WC run on PdPt3Si4 in Pm, monoclinic finished: near-Fermi-level density of states (DOS, window half-width ≈ 0.4 eV) = 0.253 states/eV per atom
RPBE run on AlInSc3N5 in I4mm, tetragonal (remark: doubtful: it includes the strain energy of another functional's geometry) finished: E_form = -1.21 eV per atom
GGA-PBEsol run on GaCl2 in Pnna, (001) surface, 4.7 Å film finished: ionization potential = 6.90 eV
DFT-LDA run on bismuth(III) sulfide, Sb_S center (3-fold site) in a sheet, substituted fraction x = 1/18 (remark: doubtful) finished: computed largest spacing between adjacent energy levels near the Fermi level = 0.608 eV
r2SCAN meta-GGA run on Si5C3Ge2 in Cm, monoclinic, Ga_Si center (site 5 of 5), doped with 20% gallium finished: a-axis lattice constant = 11.92 angstrom, unit cell dimension b = 3.107 angstrom, length of lattice vector c = 8.640 angstrom, atomic volume change ΔΩ/Ω_0 = -0.821 %
r²SCAN+rVV10 run on Sn2Ge2TeSe3, freestanding sheet (remark: doubtful) finished: ionization potential = 4.99 eV
GLLB-SC run on LiYS2 in R-3m finished: computed energy gap = 3.57 eV
HSE06 hybrid DFT run on InS in P63/mmc, sheet, 3 layers finished: computed energy gap = 2.07 eV [experiment: bulk InS (orthorhombic, Pnnm): band gap 1.9 eV]
HSE06 hybrid DFT run on Ba2S3 in I4_1md, tetragonal finished: computed direct gap E_g,dir = 2.632 eV
WC run on Cu3Ni in Pm-3m, (111) surface, 4.1 Å film finished: computed energy gap = 0.00 eV [experiment: bulk Cu0.75Ni0.25 (alloy, Fm-3m): band gap 0 eV (metallic, no gap)]
GGA-PBEsol run on Cd2PbSn5Se2Te6 in Fmmm, orthorhombic finished: E_form = -0.32 eV per atom
BLYP run on InScYN3 in P3m1, trigonal, In_Y[0] center, 24 atoms per supercell, pure elements as reference (remark: doubtful: it includes the strain energy of another functional's geometry) finished: formation energy = 4.27 eV